Calculated properties

crystal	functional	remark	0 K thermochemical threshold energy [eV]
reaction BF₃(OH₂)(g) + e⁻ → BF₃⁻(g) + H₂O⁺(g) + e⁻	r2SCAN-D4//ωB97X-D3(BJ)	not checked against measurements	13.10